r²SCAN on r²SCAN+rVV10 geometries predicts that one N2 molecule in amorphous organosilicate dielectric (SiCOH) averaging 0.33 methyl groups per silicon atom (simulated as Si30C10O55H30) (remark: not checked against measurements; the glass is a bond-switching model; in some cells what the saddle joins is unconfirmed, or the top is approximate, as no saddle converged, or the barrier is only a lower bound for its path, or a structure isn't fully relaxed) has a median percolation barrier for diffusion through 5 glass cells, each measured from its deepest site of 0.72 eV.